First-principles data

## interstitial H in amorphous In-W oxide (In:W = 5:1), 165-atom sample no. 5
HISS + transition-state theory with r²SCAN prefactors results
remark: a learned potential made the glass; the activation energy is too high, to judge by measurements on In-Ga-Zn oxides
Ea from an Arrhenius fit of the defect diffusivity over 100–400 °C, charge state +1: 1.09 eV
log D0 (base 10, D0 in cm²/s) from the Arrhenius relation D = D0 exp(-Ea/kT), q = +1, 100 to 400 °C: -1.3

## hydrogen interstitial in melt-quenched amorphous InGaZnO4 (270 K/ps), 168-atom model no. 5
HISS + transition-state theory with r²SCAN prefactors results
remark: a learned potential made the glass; the activation energy is too high, to judge by measurements
Ea from an Arrhenius fit of the defect diffusivity over 100–400 °C, charge state +1: 1.02 eV
log D0 (base 10, D0 in cm²/s) from the Arrhenius relation D = D0 exp(-Ea/kT), q = +1, 100 to 400 °C: -1.0

## interstitial H in non-crystalline SnO2, 156-atom model no. 1
r²SCAN + transition-state theory results
remark: a learned potential made the glass; the activation energy is too high, to judge by measurements on In-Ga-Zn oxides
Ea from an Arrhenius fit of the defect diffusivity over 100–400 °C, charge state +1: 1.18 eV
log D0 (base 10, D0 in cm²/s) from the Arrhenius relation D = D0 exp(-Ea/kT), q = +1, 100 to 400 °C: -1.7

## H_i defect in amorphous In-Sn-Zn oxide, cation ratio In:Sn:Zn = 4:1:1, 150-atom model no. 3
HISS + transition-state theory with r²SCAN prefactors results
remark: a learned potential made the glass; the activation energy is too high, to judge by measurements on In-Ga-Zn oxides
Ea from an Arrhenius fit of the defect diffusivity over 100–400 °C, charge state +1: 1.65 eV
log D0 (base 10, D0 in cm²/s) from the Arrhenius relation D = D0 exp(-Ea/kT), q = +1, 100 to 400 °C: 0.5